Computed values

r²SCAN+rVV10 run on clean Ru(0001) surface, reaction Ta(NMe2)5 → C10H29N5Ta* + H* (by C-H scission; Ta(NMe2)5 = pentakis(dimethylamido)tantalum) at a full inhibitor layer of aniline (bound by aniline → C6H6N* + ½ H2; 1.9 per nm²), in-plane cell area 1.57 nm² finished: C–H distance between the reacting atoms in the transition state = 1.73 angstrom, H–Ru distance between the reacting atoms in the transition state = 2.02 angstrom, C–Ru distance between the reacting atoms in the transition state = 3.08 angstrom
r²SCAN+rVV10 run on bare Cu(111), reaction Hf(NMe2)4 → C8H23HfN4* + H* (by C-H scission; Hf(NMe2)4 = tetrakis(dimethylamido)hafnium) at a full inhibitor layer of CF3COOH (bound by CF3COOH → C2O2F3* + ½ H2; 6.1 per nm²), less one molecule per cell,, 1.48 nm² cell finished: C–H distance between the reacting atoms in the transition state = 1.66 angstrom, H–Cu distance between the reacting atoms in the transition state = 1.64 angstrom, C–Cu distance between the reacting atoms in the transition state = 3.04 angstrom